[r2SCAN meta-GGA] VSiC2 (P3m1): density of states within about 0.2 eV of the Fermi level = 0.372 states/eV per atom, shear modulus (Hill average) = 106.5 GPa, Young's modulus (Hill average) = 274.9 GPa, elastic constant C11 = 402.3 GPa, elastic constant C12 = 124.0 GPa, elastic constant C13 = 129.2 GPa
[DFT (PBEsol)] CrO12TeW2 (No. 44): density = 5.764 g/cm³, mean distance to the nearest neighbour = 1.813 Å, lattice constant a = 7.444 Å, lattice constant b = 7.470 Å, lattice constant c = 7.661 Å, mean distance from the Te site to its 5 nearest neighbours = 1.903 Å
[PET-OMat-S+D3(BJ) (machine-learned potential)] GeHScSr (No. 187): formation energy = -0.6 eV/atom
[optB88-vdW] molybdenum: bulk modulus = 262 GPa [lab value: bulk modulus = 261.2 GPa (bcc, polycrystal, 293 K)]
[DFT (PBE)] Co6NbW (No. 187): formation energy = -0.1 eV/atom
[PW91] Co (Fm-3m): magnetic moment = 1.7 μB/atom [lab value: saturation moment per atom = 1.7 μB (fcc, approximate value)]
[MACE-MPA-0 (machine-learned potential)] zinc-blende CdS (F-43m): bulk modulus = 51 GPa [lab value: CdS (P63mc): bulk modulus = 61.5 GPa]
[HSE06@PBE] ordered ZnSn0.5Ge0.5N2 (No. 7), under 2.5 GPa pressure: theoretical smallest direct gap = 2.062 eV
[r2SCAN meta-GGA] BaMn2Bi2 (I4/mmm), +2.4% biaxial strain in the (100) plane: magnetic moment = 0.0 μB/atom
[SevenNet-l3i5+D3(BJ) (machine-learned potential)] Al2CS (No. 160): formation energy = -0.5 eV/atom
[LDA (VWN)] NbPt3S6Se2 (No. 10) (remark: doubtful): density of states within about 0.4 eV of the Fermi level = 0.366 states/eV per atom
[SevenNet-l3i5 (machine-learned potential)] AlW2Zn (No. 123) (remark: without LO-TO splitting): highest zone-center phonon = 284 cm-1